First-principles data

cubic Rh (Fm-3m, cubic), free-standing (111) slab, 3.95 nm thick,, thickness of 18 atomic planes by RPBE on rescaled r²SCAN geometries (remark: functionals differ widely on its moments) => maximum magnetic moment per atomic site 0.00 Bohr magnetons
tetragonal NbAs (I41md, tetragonal), free-standing (112) slab, 1.13 nm thick,, 10 atomic layers thick, inequivalent surfaces, Nb-terminated top covered by an ordered oxygen overlayer at 3.2 atoms nm⁻² by PBEsol on rescaled r²SCAN geometries (remark: functionals differ widely on its moments) => maximum magnetic moment per atomic site 0.00 Bohr magnetons